Computed values

At the r²SCAN+rVV10 level, the band of the Si-O stretch of OH bonded to Si (mixed with the bend of OH bonded to Si; motion of the slab's own bonds; 3 modes per cell) at the reacting site before the step O-H* + SiMe2(NMe2)2 → O-SiMe2(NMe2)* + HNMe2 on (101) surface of α-cristobalite SiO2 with 4.9 Q³ silanols/nm² (1.6 nm² per periodic cell) shows a d_avg of the bonds involved in the stretching mode of 1.630 Å, a Cartesian spring constant between the bonded atoms along the internuclear axis of 26.3 eV/Å² and a weight of the assigned motion in the band of 54 %.
At the rev-vdW-DF2 level, the band of the symmetric Si-H stretch of SiH3 bonded to Si (one mode per cell) at the reacting site after the step Si2H6(g) → Si2H5* + H* (at the two atoms of one dimer (bare Si and bare Ge)) on otherwise H-covered Si(001)-2×1 (2.4 nm² cell) (remark: the product may have lower forms) shows a d_avg of the bonds involved in the stretching mode of 1.497 Å.